DFT results

* bare monoclinic HfO2(-111), C atom (bonded to 3 H and N; one of 4 alike) of intact adsorbed SiMe2(NMe2)2, coverage 0.76 per nm²: HSE06 ΔSCF on r²SCAN+rVV10 geometries (remark: its lab check passed, but had no case like this; at best metastable, as a reacted form is lower) C 1s core ionization energy (relative to the vacuum level of the surface with no adsorbate, calibrated using one experimental peak) 291.09 eV
* clean (0001)-oriented α-Al₂O₃ surface, C atom (bonded to 3 H and Al, and to Al of the surface; one of 3 alike) of intact adsorbed AlMe3, at a coverage of 0.73/nm²: PBEsol ΔSCF on r²SCAN+rVV10 geometries (remark: not checked against measurements; at best metastable, as a reacted form is lower) C 1s core-level shift (CLS) referenced to C coordinated by 3 H and Al in the free AlMe3 molecule 0.12 eV
* diffusion of the Co self-interstitial along the Σ3 (112)[1-10] symmetric tilt grain boundary in fluorite CoSi2: PBEsol (remark: not checked against measurements; not relaxed in its magnetic state) E_m along [11̄0] 1.72 eV
* gas-phase reaction SnMe3(OEt) → SnHMe3 + MeCHO: r²SCAN-D4//PBE0-D3(BJ) (remark: not checked against measurements) reaction enthalpy at 298 K 97.3 kJ/mol
* elementary step cyclo[CH(O)CH₂CHCHCHCH₂CH₂CH]* → cyclo[CH(O)CH₂CHCHCHCHCH₂CH]* + H* on the Cu(111) surface: optB88-vdW//rev-vdW-DF2 (remark: not checked against measurements) ΔE of reaction with adsorbates at infinite separation 0.16 eV
* CoOI⁺ (rearranged) + I + 2e⁻ channel in the electron ionization of gas-phase CoOI₂: ωB97M-V//ωB97X-D3(BJ) (remark: not checked against measurements; includes a large, rough spin-orbit shift; a ground state's spin is unsure) 0 K thermochemical limit for the reaction 9.82 eV
* unpassivated Si(100) reconstructed into asymmetric dimers with p(2×2) periodicity, band of the umbrella of CH3 bonded to Si (3 modes per cell) at the reacting site after the step SiMe3Cl → SiMe3* + Cl*, cell covering 1.2 square nanometres: PBEsol (remark: not checked against measurements; the product may have lower forms; rough, from few k-points) sum of the two in-plane components of the infrared intensity per cell 78 km/mol
* SiH adsorbed on Ru(0001) precovered with 11.8 O per nm², 1.02 nm² cell: rev-vdW-DF2 d_min(Si–Ru), adsorbate Si to surface Ru 2.34 Å, silicon–hydrogen bond length in the adsorbate 1.49 Å
* iPrOH adsorbed on amorphous SiO2 with 4.1 Si-CH3 per nm², 0.69 intact molecules per nm²: r²SCAN+rVV10 (remark: one small patch, and a learned potential made the glass) surface distortion energy 0.02 eV, E(adsorbate in adsorbed geometry) − E(relaxed free adsorbate) 0.00 eV, interaction energy between the distorted adsorbate and distorted surface -0.54 eV, E_c^nl contribution to E_ads -0.31 eV
* gas-phase dissociative ionization e⁻ + MoMeF3 → MoMeF2⁺ + F + 2 e⁻: ωB97M-V//ωB97X-D3(BJ) (remark: not checked against measurements) 0 K thermochemical limit for the reaction 13.54 eV
* polar orthorhombic (Pca21) ZrO2 with Nb on 12.5% of the cation sites and N on 6.25% of the anion sites, stress-free, one quasi-random Zr28Nb4O60N4 cell: r²SCAN+rVV10 effective coordination number of Nb 6.4, average bond length of Nb 2.068 Å, effective coordination number of Zr 6.7, average bond length of Zr 2.147 Å, effective coordination number of O 3.3, average bond length of O 2.136 Å
* Gd-doped layered hexagonal Ga₀.₇₅Sc₀.₂₅N (8.33% of cation sites, layers held flat), unstressed, disorder represented by a single Ga₃₂Sc₁₂Gd₄N₄₈ quasirandom cell: r2SCAN (remark: not checked against measurements) total energy relative to the wurtzite structure 239.3 meV per formula unit
* tungsten trioxide (WO₃) [P2₁/c], Zn interstitial: r2SCAN net atomic charge of Zn from Bader analysis, defect charge state +2 1.41 e
* isolated neutral Sc–In atom pair, lowest-lying state found, rV(r)/(Z_1Z_2) in atomic units: scalar-relativistic r²SCAN (remark: not checked against measurements) screening function of the repulsive pair potential at 0.7 Å 0.0276, screening function of the repulsive pair potential at 0.8 Å 0.0191, screening function of the repulsive pair potential at 0.9 Å 0.0137, screening function of the repulsive pair potential at 1 Å 0.0101, screening function of the repulsive pair potential at 1.1 Å 0.00747, screening function of the repulsive pair potential at 1.2 Å 0.00555
* amorphous In-Ga-Zn oxide (In:Ga:Zn = 10:1:1), O atom (neighbours Ga at 1.88 Å (which has 4 O), In at 2.14 Å (5 O), In at 2.40 Å (6 O)), defect-free, quenched sample 4, 1 eV broadening, energy scale calibrated to ZnO's measured peak: r²SCAN with half a core hole (remark: not checked against measurements; a learned potential made the glass) O K-edge XANES peak cross-section (only peak) 1.12 Mb
* an isolated pair of neutral O and Mn atoms, lowest electronic state found: scalar-relativistic r²SCAN energy gap between the two lowest electronic configurations found at 1 Å 0.17 eV, energy gap between the two lowest electronic configurations found at 1.2 Å 0.34 eV, energy gap between the two lowest electronic configurations found at 1.3 Å 0.85 eV
* substitutional Ca atom occupying the Li site at the (112̄0) wall between 180° domains in R3c LiNbO₃, Y wall, q = +1, defect at rhombohedral fractional coordinates (0.25, 0.25, 0.25) of the non-polar parent, wall area per defect 82 Å²: PBEsol on r²SCAN+rVV10 geometries (remark: not checked against measurements) total barrier to moving the same area of domain wall with no defect present 0.172 eV
* wurtzite GaN doped with 45.8% Sc on the cation sites, zero external stress, random alloy modelled by one Ga₂₆Sc₂₂N₄₈ SQS, no domain walls: r²SCAN+rVV10 frozen-ion piezoelectric constant e33 -0.84 C/m², e33, ionic part 3.08 C/m², frozen-ion elastic constant C33 327 GPa
* amorphous In-Ga-Zn-O (In:Ga:Zn = 1:2:1), Ga atom (bonded to 5 O; 3.10 Å from the defect) at interstitial H (charge -1; as H on metal; nearest metals Ga at 1.5 Å, Ga at 2.7 Å, In at 2.8 Å, Ga at 3.0 Å and Ga at 3.0 Å): r2SCAN (remark: such values missed their lab check; a learned potential made the glass; usually not the lowest form at this charge; includes a lasting rearrangement of the glass) ⁷¹Ga QCC (C_Q) -8.7 MHz, electric-field-gradient (EFG) asymmetry η 0.74
* amorphous In-Zn oxide (In:Zn = 1:5), In atom (with a share of the trapped electrons; neighbours O at 2.08, 2.13 and 2.18 Å; nearest metal In at 2.98 Å; 1.76 Å from the defect) at an O vacancy (charge 0; the missing O was bonded to 3 In; nearest metals In at 1.8 Å, In at 1.9 Å, In at 2.3 Å, Zn at 3.1 Å and Zn at 3.2 Å): HSE06 ΔSCF on r²SCAN geometries (remark: not checked against measurements; a learned potential made the glass) In 3d core-level binding energy shift relative to the In average in the defect-free film -0.04 eV
* α-AlF₃ (011̄2) surface with one additional AlF₃ unit on it, reaction Al* + 3 F* + CO(g) → AlF3(CO)(g) at the added Al atom (originally bonded to 5 F), simulation cell with a 1.92 nm² cross-section parallel to the surface: ωB97M-V//r²SCAN+rVV10 (remark: not checked against measurements) net reaction energy per atom removed 2.70 eV
* gaseous RhMe⁺, doublet, cation of: methylrhodium: PBE0-D3(BJ)//ωB97X-D3(BJ) E_el(quartet) − E_el(doublet) 0.18 eV
* unsupported (101) nanosheet comprising 8 cationic layers of orthorhombic Pca21-ZrO₂, P ∥ c, 1 × (O → NH) per face, 37 Å² cell: r²SCAN+rVV10 (remark: not checked against measurements; it may have no barrier to the lower form; only metastable) distance between cation planes 7 and 8, counting from the positively polarised side 1.636 Å
* the reaction Ti(CH3CH(CH2)CH3)Br3* + H* → TiBr3* + CH3CH(CH3)CH3* on Al-terminated Al3Ti(110): rev-vdW-DF2 length of the breaking Ti-C bond in the transition state 2.29 Å, C-H bond length in the transition state (forming bond) 1.60 Å, magnitude of the TS imaginary frequency with the slab atoms held fixed 714 1/cm, q_ads(TS), net Bader charge -1.54 e, ZPE correction to the forward barrier -0.02 eV